{"formula": "Ag₃PSe₄", "sg": "Pmn2₁", "case": "Sb_Se defect (site 1 of 3), 1 in every 16 substituted", "xc": "DD-PBE0", "theoretical max. energy gap near E_F [eV]": 0.728, "theoretical energy gap between occupied and unoccupied states [eV]": 0.728, "total magnetic moment per cell [μ_B]": 1, "highest spin moment of any atom [μ_B]": 0.257}
{"formula": "Al₂Au₂Zr(100) surface", "sg": "P4/nmm", "case": "4.1 Å thin film", "xc": "LDA", "vacuum work function [eV]": 4.21}